Computed values

Crystal, Case, Method, Remark, Result
unsupported 5-cation-layer (111) slab cleaved from ferroelectric o-HfO₂ (Pca21), "polar axis [001], H₂O-covered surfaces (4 H₂O/45 Å² each)", r2SCAN+rVV10, not checked against measurements, "polar displacement at the film center normalized to the bulk value (along the bulk polar direction) 73 %; mid-film cation–anion polar displacement (in-plane magnitude) 0.212 Å; polar displacement of cations relative to anions at the film center, toward the positive surface 0.065 Å"
unsupported 3-cation-layer (010) slab cleaved from ferroelectric o-ZrO₂ (Pca21), "c as the polar axis, unpassivated", r2SCAN+rVV10, not checked against measurements; it may have no barrier to the lower form; only metastable, polar displacement at the film center normalized to the bulk value (along the bulk polar direction) 76 %; mid-film cation–anion polar displacement (in-plane magnitude) 0.224 Å; absolute out-of-plane polar displacement of the cations with respect to the anions at mid-film 0.021 Å
unsupported 6-cation-layer (010) slab cleaved from ferroelectric o-Hf₀.₅Zr₀.₅O₂ (Pca21), "spontaneous polarization along c, Hf/Zr/Hf/Zr plane sequence, top and bottom surfaces each with 3 H₂O added per 27 Å²", r2SCAN+rVV10, not checked against measurements, polar displacement at the film center normalized to the bulk value (along the bulk polar direction) 104 %; mid-film cation–anion polar displacement (in-plane magnitude) 0.300 Å; absolute out-of-plane polar displacement of the cations with respect to the anions at mid-film 0.000 Å